With r2SCAN+rVV10, we obtain for an S vacancy with added 2 F near the interface of amorphous SiO2 on monolayer MoS2 (1.5 Å inside the MoS2 monolayer, measured from interface 1) (remark: one site in one model; shallow levels aren't counted; a nearby site is lower; a lower state of another sort isn't counted; the defect moves or rebonds away from this site; includes a wider rearrangement of the stack) a stable charge with the Fermi level at the VBM of monolayer MoS2 of 0.00 e and a stable charge with the Fermi level at the CBM of monolayer MoS2 of -1 e.
With harmonic transition-state theory on rev-vdW-DF2, we obtain for the reaction MoO2(acac)2* + O* → MoO2(CH3C(O)CC(CH3)O)(acac)* + OH* on Mo(110) (acac: acetylacetonate) (remark: this method missed its lab check on barriers) a log10 of the forward rate constant in s⁻¹ (200 °C, per site at unit coverages) of 2.1, a log10 of the forward rate constant in s⁻¹ (300 °C, per site at unit coverages) of 4.0 and a log10 of the forward rate constant in s⁻¹ (400 °C, per site at unit coverages) of 5.3.
Calculations on SiGe:Sb (F-43m, N_Sb = 3.7×10²⁰ cm⁻³, 1.56% of Si sites) (ordered alloy, neutral dopants in a periodic supercell, undoped r2SCAN lattice parameters, without SOC) with LAK on r2SCAN geometries (remark: the same calculation in HSE06 missed its lab check) yield a calculated change in the band gap (undoped host with as many electrons in jellium) of -0.001 eV, an optical effective mass (undoped host with as many electrons in jellium) of 0.338 m_e and a unscreened plasma energy (undoped host with as many electrons in jellium) of 1.22 eV.
Calculations on diffusion of interstitial Na in rhombohedral lanthanum aluminium oxide (path: the lowest for long-range travel, charge +1) with DFT-r2SCAN (remark: rough, as the host's stress is far from linear; not checked against measurements) yield a migration volume (positive if pressure raises the barrier) of 2.4 Å³, a slope of the migration barrier with tensile biaxial strain in the (001) plane of -211 meV/%, a slope of the migration barrier with tensile strain under uniaxial stress along [100] (minimum over orientations) of -283 meV/% and a slope of the migration barrier with tensile strain under uniaxial stress along [100] (maximum over orientations) of 70 meV/%.